Simulation summary

tetragonal Mo3B2 (space group P4/mbm, no. 127)
functional: DFT (r2SCAN)
net magnetic moment: 0.00 μB/atom

cubic LaYNi4 (space group F-43m, no. 216)
functional: DFT (r2SCAN)
formation energy: -0.29 eV/atom

hexagonal ScWB4 (space group P6/mmm, no. 191)
functional: DFT (r2SCAN)
bulk modulus: 263 GPa

Cs2KLaP2 (space group Ibam)
functional: DFT (r2SCAN)
net magnetic moment: 0.00 μB/atom